- Mo₂Ni₃P (space group P6₃/mmc, #194), metal: Zn, role: anode: r2SCAN mean discharge potential against zinc with a lower cut-off of 0.05 V 0.08 V, specific capacity Q for Zn at potentials ≥ 0.05 V 2620 mAh/g, volume expansion on discharge to 0.05 V vs. Zn metal 382 %
- Ti₃Si (space group P4₂/n, #86), metal: Zn, role: anode: r2SCAN mean discharge potential against zinc with a lower cut-off of 0.05 V 0.22 V, specific capacity Q for Zn at potentials ≥ 0.05 V 833 mAh/g, volume expansion on discharge to 0.05 V vs. Zn metal 53 %